r2SCAN with a full core hole gives an O atom (neighbours Zn at 2.01 Å (which has 4 O), In at 2.12 Å (5 O), In at 2.15 Å (5 O), In at 2.18 Å (5 O)) in amorphous indium gallium zinc oxide with an atomic ratio of In:Ga:Zn = 3:1:1 (defect-free, quenched sample 6, 1 eV broadening, energy scale calibrated to ZnO's measured peak) (remark: such values missed their lab check; a learned potential made the glass) an onset energy of the oxygen K-edge NEXAFS spectrum at the 0.25 Mb level of 532.11 eV, a centre of gravity of the oxygen K-edge X-ray absorption spectrum over 528–548 eV of 538.42 eV, an O K-edge NEXAFS peak position (1st of 2) of 534.1 eV and an absorption peak position E_peak at the O K edge (peak 2 of 2) of 538.7 eV. r2SCAN with a full core hole predicts that an O atom (neighbours Ga at 1.84 Å (which has 4 O), Ga at 1.86 Å (4 O), Zn at 1.96 Å (4 O)) in amorphous Ga-Zn oxide (Ga:Zn = 2:1) (defect-free, quenched sample 5, 1 eV broadening, energy scale calibrated to ZnO's measured peak) (remark: such values missed their lab check; a learned potential made the glass) has an onset energy of the oxygen K-edge NEXAFS spectrum at the 0.25 Mb level of 532.79 eV, a centre of gravity of the oxygen K-edge X-ray absorption spectrum over 528–548 eV of 538.70 eV, an O K-edge NEXAFS peak position (1st of 2) of 535.1 eV and an absorption peak position E_peak at the O K edge (peak 2 of 2) of 537.4 eV. r2SCAN with half a core hole gives an O atom (neighbours Ga at 1.85 Å (which has 4 O), Ga at 1.91 Å (5 O), Ga at 1.96 Å (5 O); 2.31 Å from the defect) at an O vacancy (charge +2; the missing O was bonded to 4 Ga; nearest metals Ga at 2.1 Å, Ga at 2.2 Å, Ga at 2.3 Å, Ga at 2.5 Å and Ga at 3.4 Å) in non-crystalline Ga2O3 (1 eV broadening, energy scale calibrated to ZnO's measured peak) (remark: such values missed their lab check; a learned potential made the glass) an onset energy of the oxygen K-edge NEXAFS spectrum at the 0.25 Mb level of 532.73 eV, a centre of gravity of the oxygen K-edge X-ray absorption spectrum over 528–548 eV of 539.27 eV, an O K-edge NEXAFS peak position (1st of 4) of 535.3 eV, an absorption peak position E_peak at the O K edge (peak 2 of 4) of 537.0 eV, an energy position of peak 3 of 4 in the O K-edge absorption spectrum of 539.8 eV and an E_peak (O K-edge XAS, peak 4 of 4) of 542.0 eV. r2SCAN with half a core hole gives an O atom (neighbours Zn at 1.94 Å (which has 4 O), Zn at 1.97 Å (4 O), In at 2.08 Å (5 O), Zn at 2.47 Å (5 O); 3.86 Å from the defect) at an O vacancy (charge +2; the missing O was bonded to 1 In and 3 Zn; nearest metals Zn at 1.9 Å, Zn at 2.1 Å, In at 2.5 Å, Zn at 2.6 Å and Zn at 3.1 Å) in amorphous indium gallium zinc oxide with an atomic ratio of In:Ga:Zn = 2:1:3 (1 eV broadening, energy scale calibrated to ZnO's measured peak) (remark: such values missed their lab check; a learned potential made the glass) an onset energy of the oxygen K-edge NEXAFS spectrum at the 0.25 Mb level of 531.11 eV, a centre of gravity of the oxygen K-edge X-ray absorption spectrum over 528–548 eV of 538.41 eV, an O K-edge NEXAFS peak position (1st of 2) of 536.5 eV and an absorption peak position E_peak at the O K edge (peak 2 of 2) of 539.5 eV. r2SCAN with half a core hole gives an O atom (neighbours Ga at 1.87 Å (which has 4 O), Zn at 2.01 Å (4 O), Zn at 2.08 Å (4 O), In at 2.30 Å (6 O)) in a-InGaZnO4 model prepared by cooling at 270 K/ps (defect-free, quenched sample 5, 1 eV broadening, energy scale calibrated to ZnO's measured peak) (remark: such values missed their lab check; a learned potential made the glass) an onset energy of the oxygen K-edge NEXAFS spectrum at the 0.25 Mb level of 532.52 eV, a centre of gravity of the oxygen K-edge X-ray absorption spectrum over 528–548 eV of 538.59 eV and a X-ray energy at which the O K-edge absorption has its only peak of 535.8 eV. LAK with a full core hole on r2SCAN geometries predicts that an O atom (neighbours In at 2.08 Å (which has 5 O), In at 2.12 Å (3 O), In at 2.15 Å (6 O); 2.79 Å from the defect) at an O vacancy (charge 0; the missing O was bonded to 3 In; nearest metals In at 1.8 Å, In at 2.0 Å, In at 2.6 Å, In at 3.5 Å and In at 3.8 Å) in non-crystalline In2O3 (1 eV broadening, energy scale calibrated to ZnO's measured peak) (remark: such values missed their lab check; a learned potential made the glass; the structure isn't a minimum in HSE06) has an onset energy of the oxygen K-edge NEXAFS spectrum at the 0.25 Mb level of 530.83 eV, a centre of gravity of the oxygen K-edge X-ray absorption spectrum over 528–548 eV of 537.97 eV, an O K-edge NEXAFS peak position (1st of 2) of 532.8 eV and an absorption peak position E_peak at the O K edge (peak 2 of 2) of 537.2 eV. r2SCAN with half a core hole predicts that the mean spectrum of 8 random O atoms in amorphous oxide of In and Ga in the atomic ratio 1:1 (defect-free, quenched sample 8, 1 eV broadening, energy scale calibrated to ZnO's measured peak) (remark: such values missed their lab check; a learned potential made the glass) has an onset energy of the oxygen K-edge NEXAFS spectrum at the 0.25 Mb level of 532.31 eV, a centre of gravity of the oxygen K-edge X-ray absorption spectrum over 528–548 eV of 538.98 eV, an O K-edge NEXAFS peak position (1st of 2) of 534.8 eV and an absorption peak position E_peak at the O K edge (peak 2 of 2) of 538.1 eV. r2SCAN with half a core hole predicts that an O atom (neighbours Ga at 1.83 Å (which has 4 O), Ga at 1.87 Å (4 O), In at 2.00 Å (5 O)) in amorphous indium gallium zinc oxide with an atomic ratio of In:Ga:Zn = 2:3:1 (defect-free, quenched sample 4, 1 eV broadening, energy scale calibrated to ZnO's measured peak) (remark: such values missed their lab check; a learned potential made the glass) has an onset energy of the oxygen K-edge NEXAFS spectrum at the 0.25 Mb level of 532.57 eV, a centre of gravity of the oxygen K-edge X-ray absorption spectrum over 528–548 eV of 539.30 eV, an O K-edge NEXAFS peak position (1st of 2) of 536.7 eV and an absorption peak position E_peak at the O K edge (peak 2 of 2) of 540.5 eV. LAK with a full core hole on r2SCAN geometries gives an O atom (neighbours Ga at 1.85 Å (which has 4 O), Zn at 1.92 Å (4 O), Zn at 1.94 Å (4 O)) in amorphous oxide of Ga and Zn in the atomic ratio 1:2 (defect-free, quenched sample 1, 1 eV broadening, energy scale calibrated to ZnO's measured peak) (remark: such values missed their lab check; a learned potential made the glass) an onset energy of the oxygen K-edge NEXAFS spectrum at the 0.25 Mb level of 532.05 eV, a centre of gravity of the oxygen K-edge X-ray absorption spectrum over 528–548 eV of 538.69 eV, an O K-edge NEXAFS peak position (1st of 5) of 533.3 eV, an absorption peak position E_peak at the O K edge (peak 2 of 5) of 535.9 eV, an energy position of peak 3 of 5 in the O K-edge absorption spectrum of 539.7 eV and an E_peak (O K-edge XAS, peak 4 of 5) of 541.9 eV. LAK with a full core hole on r2SCAN geometries gives an O atom (neighbours Ga at 1.82 Å (which has 4 O), In at 2.09 Å (6 O), In at 2.14 Å (6 O)) in amorphous indium gallium zinc oxide with an atomic ratio of In:Ga:Zn = 3:2:1 (defect-free, quenched sample 4, 1 eV broadening, energy scale calibrated to ZnO's measured peak) (remark: such values missed their lab check; a learned potential made the glass) an onset energy of the oxygen K-edge NEXAFS spectrum at the 0.25 Mb level of 531.74 eV, a centre of gravity of the oxygen K-edge X-ray absorption spectrum over 528–548 eV of 538.37 eV, an O K-edge NEXAFS peak position (1st of 2) of 533.3 eV and an absorption peak position E_peak at the O K edge (peak 2 of 2) of 538.9 eV. LAK with a full core hole on r2SCAN geometries gives an O atom (neighbours Ga at 1.87 Å (which has 4 O), Zn at 1.93 Å (4 O), In at 2.23 Å (6 O); 1.43 Å from the defect) at an O vacancy (charge +2; the missing O was bonded to 2 Ga and 1 Zn; nearest metals Zn at 2.0 Å, Ga at 2.3 Å, Ga at 2.6 Å, In at 3.0 Å and Ga at 3.7 Å) in amorphous indium gallium zinc oxide with an atomic ratio of In:Ga:Zn = 1:4:1 (1 eV broadening, energy scale calibrated to ZnO's measured peak) (remark: such values missed their lab check; a learned potential made the glass; includes a lasting rearrangement of the glass) an onset energy of the oxygen K-edge NEXAFS spectrum at the 0.25 Mb level of 531.82 eV, a centre of gravity of the oxygen K-edge X-ray absorption spectrum over 528–548 eV of 537.96 eV, an O K-edge NEXAFS peak position (1st of 3) of 534.8 eV, an absorption peak position E_peak at the O K edge (peak 2 of 3) of 537.1 eV and an energy position of peak 3 of 3 in the O K-edge absorption spectrum of 545.3 eV. LAK with a full core hole on r2SCAN geometries predicts that an O atom (neighbours Ga at 1.87 Å (which has 4 O), Zn at 1.89 Å (3 O), Zn at 1.99 Å (4 O), Zn at 2.37 Å (4 O); 2.66 Å from the defect) at an O vacancy (charge +2; the missing O was bonded to 1 Ga and 2 Zn; nearest metals Zn at 2.2 Å, Zn at 2.3 Å, Ga at 2.7 Å, Ga at 3.1 Å and Zn at 3.3 Å) in amorphous Ga-Zn oxide (Ga:Zn = 1:5) (1 eV broadening, energy scale calibrated to ZnO's measured peak) (remark: such values missed their lab check; a learned potential made the glass; includes a lasting rearrangement of the glass) has an onset energy of the oxygen K-edge NEXAFS spectrum at the 0.25 Mb level of 532.01 eV, a centre of gravity of the oxygen K-edge X-ray absorption spectrum over 528–548 eV of 538.79 eV, an O K-edge NEXAFS peak position (1st of 2) of 534.5 eV and an absorption peak position E_peak at the O K edge (peak 2 of 2) of 542.5 eV.